hydroxylated (101) face of α-cristobalite SiO2 with 4.9 OH nm⁻² present as single silanols, band of the skeletal bend at N bonded to two C, Hf and N (mixed with the skeletal bend at Hf bonded to two Cl, two N and two O; 2 modes per cell) at the reacting site after the step O-HfCl3* + Me2NNH2 → O-HfCl2(NHNMe2)* + HCl (earlier: HfCl4 binds at O-H and loses Cl as HCl), cell covering 1.6 square nanometres | GGA-PBEsol (remark: not checked against measurements; the product may have lower forms; rough, from few k-points) | in-plane IR intensity per cell (x + y) 40 km/mol
otherwise H-terminated Si(111), band of the bend of SiH bonded to three Si (4 modes per cell) beside the reacting site before the step SiHCl3(g) → SiHCl2* + Cl* (at two neighbouring top atoms (bare Si and bare Si)), cell covering 1.2 square nanometres | rev-vdW-DF2 (remark: not checked against measurements) | IR band intensity per simulation cell (electric field along the surface normal) 0.0 km/mol
bare iridium (111) substrate, band of the bend of CH bonded to two C and Co (mixed with the C-C stretch of CH bonded to two C and Co; the highest in wavenumber of 6 such; 2 modes per cell) at the reacting site after the step CoCp(CO)2 → Co(C5H5)(CO)* + CO*, cell covering 1.0 square nanometres | rev-vdW-DF2 (remark: not checked against measurements; the product may have lower forms) | IR band intensity per simulation cell (electric field along the surface normal) 0.4 km/mol
bare molybdenum (110) substrate, band of the antisymmetric Mo-C stretch of C bonded to three Mo, O and W (the 2nd highest in wavenumber of 3 such; one mode per cell) at the reacting site after the step W(CO)6 → W(CO)5* + CO*, cell covering 1.1 square nanometres | GGA-PBEsol (remark: not checked against measurements; the product may have lower forms) | IR band intensity per simulation cell (electric field along the surface normal) 0.3 km/mol
hydroxylated α-Al2O3(0001), with 15.3 bridging OH per nm², band of the scissor of CH2 bonded to two C (mixed with the antisymmetric deformation of CH3 bonded to C; one mode per cell) at the reacting site after the step O-H* + Si(nPr)Cl3 → O-Si(nPr)Cl2* + HCl, 1.4 nm² cell | GGA-PBEsol (remark: not checked against measurements; the product may have lower forms) | IR band intensity per simulation cell (electric field along the surface normal) 0.1 km/mol
amorphous InGaZnO4 with 6.9 OH/nm², band of the C-C stretch of CH3 bonded to C (mixed with the rock of CH3 bonded to C; the lower in wavenumber of 2 such; 2 modes per cell) at the reacting site after the step O-H* + Si(OEt)4 → O-Si(OEt)3* + EtOH, cell covering 1.2 square nanometres | GGA-PBEsol (remark: not checked against measurements; one small patch, and a learned potential made the glass; the product may have lower forms) | IR band intensity per simulation cell (electric field along the surface normal) 0.1 km/mol
β-Si3N4(0001) with 6.0 NH2 and 6.0 NH per nm², band of the N-H stretch of NH bonded to two Si (one mode per cell) at the reacting site after the step N-H* + HfCl4 → N-HfCl3* + HCl, 1.5 nm² cell | r2SCAN+rVV10 (remark: not checked against measurements; the product may have lower forms) | IR band intensity per simulation cell (electric field along the surface normal) 2.3 km/mol
bare ruthenium (0001) substrate, band of the up-and-down vibration of H bonded to three Ru (2 modes per cell) at the reacting site after the step SiH2Cl* → SiH2* + Cl* (earlier: SiH2Cl2 dissociates at its bond to Cl), cell covering 1.0 square nanometres | GGA-PBEsol (remark: not checked against measurements; two H had left the Si atom beforehand, which the equation doesn't show; the product may have lower forms) | IR band intensity per simulation cell (electric field along the surface normal) 0.2 km/mol
hydroxylated hexagonal La2O3(0001), with 10.0 OH per nm², band of the O-H stretch of OH bonded to three La (3 modes per cell) at the reacting site after the step O-H* + MoO2Cl2 → O-MoO2Cl* + HCl, 1.2 nm² cell | GGA-PBEsol (remark: not checked against measurements; one of several forms of this termination; the product may have lower forms; rough, from few k-points) | in-plane IR intensity per cell (x + y) 12 km/mol